Simulation summary

At the HSE06 level, a Si dangling bond (backed by three Si, a centre of the Pb family) near the interface of SiO2/Si(111) (model 2) (1.6 Å on the silicon side of interface no. 1) (remark: one site in one model; this method failed its lab check) shows a 0/-1 CTL referenced to the VBM of amorphous SiO2 of 4.74 eV and a separation between the amorphous SiO2 conduction-band edge and the 0/-1 trap level, E_C − E_t of 2.74 eV.
According to r²SCAN+rVV10, wurtzite GaN with 33.3% La on the cation sublattice ((0001) film, 0% biaxial strain, one Ga32La16N48 SQS) has a volume per cation of 28.14 Å³, a c/a lattice parameter ratio of 1.609, an average internal parameter u of 0.3803 and an average biaxial film stress σ_f (compressive negative) of 0.0 GPa.
At the RPBE//rev-vdW-DF2 level, CH2CH2OH adsorbed on the Ni(111) surface (remark: the same calculation in rev-vdW-DF2 missed its lab check) shows a formation energy referenced to gas-phase CH4, H2O and H2 of 2.86 eV.
According to LAK on r²SCAN geometries, an O atom (bonded to 1 In and 2 Ga; 3.14 Å from the defect) at interstitial H (charge +1; as a hydroxyl; nearest metals In at 2.6 Å, In at 2.7 Å, Ga at 3.0 Å, Ga at 3.1 Å and Zn at 3.1 Å) in low-density amorphous structure of InGaZnO4 at 5.24 grams per cubic centimetre (remark: such values missed their lab check; a learned potential made the glass) has a C_Q(¹⁷O) of 4.50 MHz.
According to HSE06+rVV10 on r²SCAN+rVV10 geometries, single Hf atom on free-standing monolayer 1H-WS2 with a V_WS3 vacancy complex (one W and three neighbouring S, cut from the upper face) (remark: the same calculation in r2SCAN+rVV10 missed its lab check) has an E_ads at the most favorable site, referenced to the isolated atom, positive for binding of 9.06 eV and an energy relative to an adatom on the pristine sheet at its deepest site of -7.07 eV.
At the r²SCAN+rVV10 level, one ruthenium atom on an unsupported 1H-MoS2 monolayer with two neighbouring columns of sulfur removed (adsorption site, 77-atom periodic sheet) shows an E_HOMO − E_vac (atom side) of -5.45 eV and a lowest unoccupied eigenvalue aligned to the electrostatic vacuum potential on the atom's side of -5.00 eV.
According to transition-state theory with Eckart tunneling on PBE0-D3(BJ)//ωB97X-D3(BJ), the gas-phase insertion TiCpCl3 + SiCl2 → Ti(SiCl3)CpCl2 (remark: the same calculation in ωB97M-V missed its lab check on rates; overstated, as the saddle lies below the reactants; may be far slower at low pressure) has a log10 of the high-pressure-limit rate constant (cm³ molecule⁻¹ s⁻¹) at 100 °C of -13.1, a log10 of the high-pressure-limit rate constant (cm³ molecule⁻¹ s⁻¹) at 200 °C of -13.8, a log10 of the high-pressure-limit rate constant (cm³ molecule⁻¹ s⁻¹) at 300 °C of -14.2 and a log10 of the high-pressure-limit rate constant (cm³ molecule⁻¹ s⁻¹) at 400 °C of -14.5.
According to r²SCAN+rVV10 with PBEsol's Born charges and ε∞, a (001) superlattice of rutile TiO2 and SnO2 (3 and 3 cation planes in turn, stress-free, space group Amm2, the ideal rutile cell's axes a ≤ b, single domain at 0 K and fixed strain) (remark: this method missed its lab check; the cell is polar, so this may be a frozen ferroelectric's response; undoped rutile TiO2 comes out much too soft) has a secant permittivity along the layer normal between ±1 MV/cm of 24.7, an induced polarization perpendicular to the layers at E = 1 MV/cm of 2.10 μC cm⁻² and an energy storage density at 1 MV/cm perpendicular to the layers of 1.05 J/cm³.
At the r2SCAN level, Ru segregated at the Σ9 (221)[1-10] symmetric tilt grain boundary in fcc Cu (lowest-energy site, one solute atom per 0.77 nm²) shows a nearest Cu neighbour distance from the Ru solute of 2.55 Å, an atoms-in-molecules (AIM) charge of the Ru solute atom of -0.23 e, a local magnetic moment of the Ru solute from Hirshfeld analysis of 0.00 μ_B and a Voronoi polyhedral volume of the Ru solute atom of 11.9 Å³.
According to binary-encounter-Bethe (BEB) theory on Hartree-Fock orbitals with an ωB97M-V threshold, gaseous IrCl(NH2) (name: amidochloroiridium) (remark: not checked against measurements; Hartree-Fock's electronic state may differ from DFT's; a ground state's spin is unsure) has a total electron impact ionisation cross-section at 70 eV of 11.5 Å², a total electron impact ionisation cross-section at 100 eV of 11.2 Å², a total electron impact ionisation cross-section at 200 eV of 8.99 Å², a total electron impact ionisation cross-section at 500 eV of 5.33 Å² and a total electron impact ionisation cross-section at 1000 eV of 3.24 Å².
According to CCSD(T)//ωB97X-D3(BJ), the gas-phase dissociative ionization e⁻ + GaMe(iPr) → GaMe + iPr⁺ + 2 e⁻ (remark: not checked against measurements) has a reaction threshold energy from thermochemistry at 0 K of 8.45 eV.
According to PBEsol (partly with r²SCAN force constants) + T-matrix and Boltzmann transport, W replacing Al (W(Al)) in aluminium nitride (+3 charge state, 1 × 10²⁰ defects per cm³, excluding scattering by free carriers, isotropic average) (remark: the same calculation in r2SCAN missed its lab check on dopants that give free carriers; the defect's scattering is probably a little low) has a lattice thermal conductivity at 300 K with defect scattering from force-constant changes only of 181 W m-1 K-1.